At the DFT (LDA) level, Ag₅Au₃Sb₄ (space group Pmm2) shows an electronic density of states near the Fermi level (within about 0.4 eV) of 0.346 states/eV per atom. According to DFT-PBE, ordered Ta₀.₅Nb₀.₅Mo₂P₃ (space group Cm) (-4.5% biaxial strain parallel to (100), zero out-of-plane strain) (remark: doubtful: the average over energy may be far from the value at the Fermi level itself, and can even change the other way) has an electronic density of states near the Fermi level (within about 0.4 eV) of 0.396 states/eV per atom. According to DFT-PBEsol, Ir₃Ge₇ (space group Im3̄m) (under uniaxial strain of +0.5% in the [001] direction) has an electronic density of states near the Fermi level (within about 0.4 eV) of 0.204 states/eV per atom, a strain energy E_s of 0.248 meV per atom and an axial stress under uniaxial loading (tensile positive) of 1.171 GPa. According to DFT (LDA), NbW₂MoSi₈ (space group P2/m) ((010) in-plane biaxial strain of +2.25%) has an electronic density of states near the Fermi level (within about 0.4 eV) of 0.215 states/eV per atom and a half-trace of the in-plane stress tensor (compression negative) of 8.967 GPa. According to DFT-PBE, Sn3Sb4 (space group I-43d) (at 20 GPa) has an electronic density of states near the Fermi level (within about 0.4 eV) of 0.509 states/eV per atom. At the DFT-r2SCAN level, Y₅Pb₃ (space group P6₃/mcm) (+3% biaxial strain parallel to (101̄0), zero out-of-plane strain) shows an electronic density of states near the Fermi level (within about 0.4 eV) of 0.598 states/eV per atom, a strain energy E_s of 22.22 meV per atom and a half-trace of the in-plane stress tensor (compression negative) of 3.806 GPa. At the DFT (LDA) level, VZr₃SSe₇ (space group P3m1) shows an electronic density of states near the Fermi level (within about 0.4 eV) of 0.362 states/eV per atom, an electron spin polarization in an energy window around E_F of 46.16 % and a maximum site-projected spin moment of 1.187 μ_B. According to GFN1-xTB (tight binding), AlB₃As₄ (space group Imm2) (at a pressure of 1.5 GPa) (remark: doubtful: the average over energy may be far from the value at the Fermi level itself, and can even change the other way) has an electronic density of states near the Fermi level (within about 0.4 eV) of 0.149 states/eV per atom. According to vdW-DF-C09, Ti2Pt2GeSi (space group Pmn21) (remark: doubtful: the average over energy may be far from the value at the Fermi level itself, and can even change the other way) has an electronic density of states near the Fermi level (within about 0.4 eV) of 0.469 states/eV per atom. At the DFT-PBE level, ordered CoGe₀.₆₂₅Si₀.₃₇₅ (space group R3) (at a pressure of 6 GPa) shows an electronic density of states near the Fermi level (within about 0.4 eV) of 0.431 states/eV per atom. At the DFT-PBE level, AuFeOTe (space group Cmme) ((001) in-plane biaxial strain of -0.75%) (remark: doubtful: the average over energy may be far from the value at the Fermi level itself, and can even change the other way) shows an electronic density of states near the Fermi level (within about 0.4 eV) of 0.723 states/eV per atom. According to DFT-r2SCAN, MnSb₂Se₄ (space group C2/m) (NSP calculation) has an electronic density of states near the Fermi level (within about 0.4 eV) of 0.952 states/eV per atom.